DFT results

| Compound | Space group | Case | Functional | Remark | Result | measured |
|---|---|---|---|---|---|---|
| MgZn$_6$O$_7$ | C2/m | -2.4% axial strain in the [010] direction | PBEsol | doubtful | hole effective mass m$_h$* harmonically averaged over directions 0.861 m0 | - |
| Al$_3$P$_2$As | P3m1 | - | PW91 | - | hole effective mass m$_h$* harmonically averaged over directions 0.319 m0 | - |
| ZrGe3O8 | C222 | -3% biaxial strain in the (100) plane | PBE | - | hole effective mass m$_h$* harmonically averaged over directions 2.587 m0; strain energy 14.79 meV atom⁻¹; mean in-plane normal stress in the tension-positive convention -6.578 GPa | - |
| CsSnI2Br perovskite | P4/mmm | - | r²SCAN+D3(BJ) | - | hole effective mass m$_h$* harmonically averaged over directions 0.038 m0 | - |
| Pb$_2$AlTaO$_6$ | P4/mmm | - | PBEsol | - | hole effective mass m$_h$* harmonically averaged over directions 0.461 m0 | - |
| ordered InSe$_{0.75}$S$_{0.25}$ | - | two-dimensional crystal, +1.6% in-plane biaxial strain | SCAN | - | hole effective mass m$_h$* harmonically averaged over directions 4.141 m0 | - |
| ZnSiO$_3$ | Ibam | +0.5% axial strain in the [010] direction | PBEsol | - | hole effective mass m$_h$* harmonically averaged over directions 1.587 m0; strain energy 0.027 meV atom⁻¹; stress along the uniaxial loading direction (positive for tension) 0.195 GPa | - |
| Cs$_2$CaV$_4$O$_{12}$ | P4/mmm | - | TPSS | - | hole effective mass m$_h$* harmonically averaged over directions 2.722 m0 | - |
| In$_2$ScAlN$_4$ | I$\bar{4}$2m | - | vdW-DF-cx | doubtful | hole effective mass m$_h$* harmonically averaged over directions 1.116 m0 | - |
| Cs$_2$PbSnF$_6$ | P4/mmm | - | PBEsol | - | hole effective mass m$_h$* harmonically averaged over directions 0.262 m0 | - |
| GaAlPSb | Cm | - | PBE+D3(BJ) | - | hole effective mass m$_h$* harmonically averaged over directions 0.462 m0 | - |
| TiO$_2$(B) | C2/m | +0.75% axial strain in the [010] direction | PBEsol | doubtful | hole effective mass m$_h$* harmonically averaged over directions 3.849 m0 | unstrained TiO2 (anatase, I41/amd): hole mass = 0.8 m_e (298 K) |
| YAl$_3$O$_6$ | C2/m | -2.4% biaxial strain parallel to (001) | vdW-DF-cx | doubtful | hole effective mass m$_h$* harmonically averaged over directions 1.256 m0 | - |
| A-type Y$_2$O$_3$ | - | +1% biaxial strain parallel to (0001), zero out-of-plane strain | PBE | - | hole effective mass m$_h$* harmonically averaged over directions 0.929 m0; strain energy 3.148 meV atom⁻¹; mean in-plane normal stress in the tension-positive convention 3.585 GPa | - |
| LiOH | P4/nmm | +2% biaxial strain parallel to (001), zero out-of-plane strain | LDA | - | hole effective mass m$_h$* harmonically averaged over directions 1.720 m0; strain energy 1.800 meV atom⁻¹; mean in-plane normal stress in the tension-positive convention 1.875 GPa | - |
| ordered W$_{0.5}$Mo$_{0.5}$O$_3$ | P4/n | - | PBE | doubtful | hole effective mass m$_h$* harmonically averaged over directions 3.155 m0 | - |